When an In atom (bonded to 5 O at 2.04 to 2.34 Å) in amorphous In-Zn-O with In:Zn = 1:1 (no defects, quench #7) is calculated with r2SCAN (remark: such values missed their lab check, which had only other elements; a learned potential made the glass), the ¹¹⁵In quadrupole coupling C_Q (eQV_zz/h) is -347 MHz and the asymmetry ηQ of the quadrupole coupling tensor is 0.43.
When an In atom (with a share of the trapped electrons; neighbours O at 2.11, 2.25, 2.40 and 2.42 Å; nearest metal Ga at 2.63 Å; 1.39 Å from the defect) at an O vacancy with one H 3.9 Å away (charge -1; as H on metal; the missing O was bonded to 1 In and 2 Ga; the metals nearest to the vacant site are In at 1.4 Å, Ga at 1.7 Å, Zn at 2.2 Å, Ga at 2.8 Å and Zn at 3.6 Å) in a-InGaZnO (In:Ga:Zn = 1:2:1) is calculated with LAK on r²SCAN geometries (remark: such values missed their lab check, which had only other elements; a learned potential made the glass; metals trap two of the electrons, and in HSE06 such forms are almost never as stable as charge +1), the ¹¹⁵In quadrupole coupling C_Q (eQV_zz/h) is -495 MHz and the asymmetry ηQ of the quadrupole coupling tensor is 0.16.
When an In atom (bonded to 5 O; to 6 O without the defect; 2.55 Å from the defect) at an O vacancy holding one H (charge +1; as H on metal; the missing O was bonded to 2 In and 1 Ga; nearest metals Ga at 1.9 Å, In at 1.9 Å, In at 2.5 Å, Ga at 2.9 Å and Zn at 3.0 Å) in a-InGaZnO (In:Ga:Zn = 2:3:1) is calculated with r2SCAN (remark: such values missed their lab check, which had only other elements; a learned potential made the glass), the ¹¹⁵In quadrupole coupling C_Q (eQV_zz/h) is 236 MHz and the asymmetry ηQ of the quadrupole coupling tensor is 0.76.
When an In atom (bonded to 5 O at 2.02 to 2.27 Å) in amorphous In-Ga-O with In:Ga = 3:1 (no defects, quench #6) is calculated with HSE06 on r²SCAN geometries (remark: such values missed their lab check, which had only other elements; a learned potential made the glass), the ¹¹⁵In quadrupole coupling C_Q (eQV_zz/h) is -303 MHz.
When an In atom (bonded to 6 O at 2.10 to 2.25 Å) in a-InGaZnO (In:Ga:Zn = 2:1:3) (no defects, quench #5) is calculated with HSE06 on r²SCAN geometries (remark: such values missed their lab check, which had only other elements; a learned potential made the glass), the ¹¹⁵In quadrupole coupling C_Q (eQV_zz/h) is 128 MHz.
We ran LAK on r²SCAN geometries on an In atom (bonded to 5 O; 3.52 Å from the defect) at an O vacancy (charge 0; the missing O was bonded to 2 In and 1 Ga; nearest metals In at 1.6 Å, Ga at 1.7 Å, In at 2.2 Å, In at 3.1 Å and Zn at 3.5 Å) in a-InGaZnO (In:Ga:Zn = 3:1:1) (remark: such values missed their lab check, which had only other elements; a learned potential made the glass) and found that its ¹¹⁵In quadrupole coupling C_Q (eQV_zz/h) is -229 MHz.
We ran LAK on r²SCAN geometries on an In atom (with a share of the trapped electrons; neighbours O at 2.24, 2.25, 2.29, 2.31 and 2.61 Å; nearest metal Ga at 3.15 Å; 1.74 Å from the defect) at an O vacancy (charge 0; the missing O was bonded to 3 In and 1 Ga; nearest metals In at 1.7 Å, In at 2.0 Å, In at 2.4 Å, Ga at 2.4 Å and Ga at 3.4 Å) in amorphous In-Ga-O with In:Ga = 1:1 (remark: such values missed their lab check, which had only other elements; a learned potential made the glass) and found that its ¹¹⁵In quadrupole coupling C_Q (eQV_zz/h) is -65 MHz and its asymmetry ηQ of the quadrupole coupling tensor is 0.40.
When an In atom (bonded to 5 O; 3.88 Å from the defect) at an O vacancy holding two H (charge +2; as one H on metal and a hydroxyl; the missing O was bonded to 4 In; nearest metals In at 1.9 Å, In at 2.0 Å, In at 2.4 Å, In at 2.6 Å and In at 3.3 Å) in amorphous In-Zn-O with In:Zn = 2:1 is calculated with HSE06 on r²SCAN geometries (remark: such values missed their lab check, which had only other elements; a learned potential made the glass; includes a lasting rearrangement of the glass), the ¹¹⁵In quadrupole coupling C_Q (eQV_zz/h) is 334 MHz.
When an In atom (bonded to 6 O; 2.96 Å from the defect) at interstitial H (charge +1; as a hydroxyl; nearest metals In at 2.5 Å, In at 2.5 Å, In at 2.8 Å, In at 3.0 Å and In at 3.1 Å) in amorphous In-Ga-O with In:Ga = 2:1 is calculated with HSE06 on r²SCAN geometries (remark: such values missed their lab check, which had only other elements; a learned potential made the glass), the ¹¹⁵In quadrupole coupling C_Q (eQV_zz/h) is -94 MHz.
We ran LAK on r²SCAN geometries on an In atom (bonded to 5 O; 2.59 Å from the defect) at interstitial H (charge -1; as a hydroxyl; nearest metals In at 2.6 Å, In at 2.6 Å, Zn at 2.8 Å, In at 2.9 Å and Zn at 3.1 Å) in a-InGaZnO (In:Ga:Zn = 2:1:2) (remark: such values missed their lab check, which had only other elements; a learned potential made the glass; it may ionize in a larger cell; metals trap two of the electrons, and in HSE06 such forms are almost never as stable as charge +1) and found that its ¹¹⁵In quadrupole coupling C_Q (eQV_zz/h) is -240 MHz.
We ran LAK on r²SCAN geometries on an In atom (bonded to 4 O; 3.24 Å from the defect) at an O vacancy (charge +2; the missing O was bonded to 3 In; nearest metals In at 2.3 Å, In at 2.5 Å, In at 2.8 Å, In at 3.2 Å and In at 3.2 Å) in amorphous In-Zn oxide (In:Zn = 5:1) (remark: such values missed their lab check, which had only other elements; a learned potential made the glass) and found that its ¹¹⁵In quadrupole coupling C_Q (eQV_zz/h) is 256 MHz.
When an In atom (bonded to 5 O; 2.42 Å from the defect) at interstitial H (charge -1; as a hydroxyl; nearest metals In at 2.4 Å, Ga at 2.5 Å, Ga at 2.7 Å, In at 2.8 Å and In at 2.8 Å) in a-InGaZnO (In:Ga:Zn = 1:4:1) is calculated with r2SCAN (remark: such values missed their lab check, which had only other elements; a learned potential made the glass; metals trap two of the electrons, and in HSE06 such forms are almost never as stable as charge +1; includes a lasting rearrangement of the glass), the ¹¹⁵In quadrupole coupling C_Q (eQV_zz/h) is 235 MHz and the asymmetry ηQ of the quadrupole coupling tensor is 0.36.
When an In atom (bonded to 6 O; 3.97 Å from the defect) at interstitial H (charge -1; as a hydroxyl; nearest metals In at 2.5 Å, In at 2.7 Å, In at 2.8 Å, Ga at 2.8 Å and Ga at 2.9 Å) in a-InGaZnO (In:Ga:Zn = 10:1:1) is calculated with LAK on r²SCAN geometries (remark: such values missed their lab check, which had only other elements; a learned potential made the glass; it may ionize in a larger cell; metals trap two of the electrons, and in HSE06 such forms are almost never as stable as charge +1), the ¹¹⁵In quadrupole coupling C_Q (eQV_zz/h) is -195 MHz.
When an In atom (bonded to 6 O; 3.93 Å from the defect) at an O vacancy with one H 4.0 Å away (charge +1; as H on metal; the missing O was bonded to 1 In and 2 Zn; the metals nearest to the vacant site are Zn at 1.8 Å, In at 2.2 Å, Zn at 2.3 Å, In at 2.8 Å and Ga at 3.1 Å) in melt-quenched amorphous InGaZnO4 (quench rate 270 K/ps) is calculated with LAK on r²SCAN geometries (remark: such values missed their lab check, which had only other elements; a learned potential made the glass; includes a lasting rearrangement of the glass), the ¹¹⁵In quadrupole coupling C_Q (eQV_zz/h) is -211 MHz.
We ran HSE06 on r²SCAN geometries on an In atom (with a share of the trapped electrons; neighbours O at 2.08, 2.09 and 2.12 Å; nearest metal In at 2.77 Å; 3.54 Å from the defect) at interstitial H (charge -1; as a hydroxyl; nearest metals Zn at 2.5 Å, Zn at 2.5 Å, In at 2.7 Å, Zn at 2.7 Å and Zn at 2.8 Å) in a-InGaZnO (In:Ga:Zn = 1:1:4) (remark: such values missed their lab check, which had only other elements; a learned potential made the glass; metals trap two of the electrons, and in HSE06 such forms are almost never as stable as charge +1; includes a lasting rearrangement of the glass) and found that its ¹¹⁵In quadrupole coupling C_Q (eQV_zz/h) is -212 MHz and its asymmetry ηQ of the quadrupole coupling tensor is 0.68.
When an In atom (bonded to 5 O at 2.08 to 2.30 Å) in a-InGaZnO (In:Ga:Zn = 4:1:1) (no defects, quench #6) is calculated with HSE06 on r²SCAN geometries (remark: such values missed their lab check, which had only other elements; a learned potential made the glass), the ¹¹⁵In quadrupole coupling C_Q (eQV_zz/h) is 224 MHz.
When an In atom (bonded to 6 O at 2.05 to 2.55 Å) in a-InGaZnO (In:Ga:Zn = 3:2:1) (no defects, quench #6) is calculated with HSE06 on r²SCAN geometries (remark: such values missed their lab check, which had only other elements; a learned potential made the glass; the sign means little, as η is near 1), the ¹¹⁵In quadrupole coupling C_Q (eQV_zz/h) is -294 MHz.
When an In atom (bonded to 5 O at 2.07 to 2.15 Å) in a-InGaZnO (In:Ga:Zn = 5:1:3) (no defects, quench #5) is calculated with HSE06 on r²SCAN geometries (remark: such values missed their lab check, which had only other elements; a learned potential made the glass), the ¹¹⁵In quadrupole coupling C_Q (eQV_zz/h) is 211 MHz.
We ran r2SCAN on an In atom (bonded to 5 O; 2.55 Å from the defect) at an O vacancy with one H 3.6 Å away (charge -1; as H on metal; the missing O was bonded to 1 In and 2 Ga; the metals nearest to the vacant site are In at 1.5 Å, Ga at 1.7 Å, In at 2.5 Å, Ga at 3.0 Å and Ga at 3.3 Å) in amorphous In-Ga-O with In:Ga = 1:2 (remark: such values missed their lab check, which had only other elements; a learned potential made the glass; metals trap two of the electrons, and in HSE06 such forms are almost never as stable as charge +1; the sign means little, as η is near 1) and found that its ¹¹⁵In quadrupole coupling C_Q (eQV_zz/h) is 300 MHz and its asymmetry ηQ of the quadrupole coupling tensor is 0.95.
When an In atom (bonded to 5 O at 2.05 to 2.19 Å) in In2O3 with an amorphous structure (no defects, quench #5) is calculated with HSE06 on r²SCAN geometries (remark: such values missed their lab check, which had only other elements; a learned potential made the glass), the ¹¹⁵In quadrupole coupling C_Q (eQV_zz/h) is 189 MHz.
When an In atom (neighbours O at 2.03, 2.15, 2.24, 2.35 and 2.53 Å; H at 1.88 Å; nearest metal Zn at 3.10 Å; 1.86 Å from the defect) at an O vacancy holding one H (charge +1; as H on metal; the missing O was bonded to 2 In and 1 Ga; nearest metals In at 1.9 Å, In at 2.1 Å, Ga at 2.8 Å, Zn at 3.3 Å and Ga at 3.4 Å) in a-InGaZnO (In:Ga:Zn = 1:3:2) is calculated with LAK on r²SCAN geometries (remark: such values missed their lab check, which had only other elements; a learned potential made the glass), the ¹¹⁵In quadrupole coupling C_Q (eQV_zz/h) is -266 MHz and the asymmetry ηQ of the quadrupole coupling tensor is 0.42.
We ran r2SCAN on an In atom (bonded to 5 O; 2.83 Å from the defect) at interstitial H (charge -1; as a hydroxyl; nearest metals Zn at 2.4 Å, Zn at 2.5 Å, Zn at 2.6 Å, Zn at 2.7 Å and In at 2.8 Å) in a-InGaZnO (In:Ga:Zn = 1:1:2) (remark: such values missed their lab check, which had only other elements; a learned potential made the glass; it may ionize in a larger cell; metals trap two of the electrons, and in HSE06 such forms are almost never as stable as charge +1) and found that its ¹¹⁵In quadrupole coupling C_Q (eQV_zz/h) is -180 MHz and its asymmetry ηQ of the quadrupole coupling tensor is 0.43.
When an In atom (bonded to 6 O at 2.18 to 2.29 Å) in amorphous In-Zn oxide (In:Zn = 1:2) (defect-free, quenched sample 6) is calculated with r2SCAN (remark: such values missed their lab check, which had only other elements; a learned potential made the glass), the ¹¹⁵In quadrupole coupling C_Q (eQV_zz/h) is -148 MHz and the asymmetry ηQ of the quadrupole coupling tensor is 0.80.
We ran LAK on r²SCAN geometries on an In atom (bonded to 6 O; 3.76 Å from the defect) at an O vacancy holding one H (charge -1; as H on metal; the missing O was bonded to 2 In and 1 Ga; nearest metals In at 1.8 Å, In at 1.8 Å, Ga at 2.1 Å, In at 3.1 Å and Ga at 3.2 Å) in a-InGaZnO (In:Ga:Zn = 4:2:3) (remark: such values missed their lab check, which had only other elements; a learned potential made the glass; it may ionize in a larger cell; metals trap two of the electrons, and in HSE06 such forms are almost never as stable as charge +1) and found that its ¹¹⁵In quadrupole coupling C_Q (eQV_zz/h) is -122 MHz.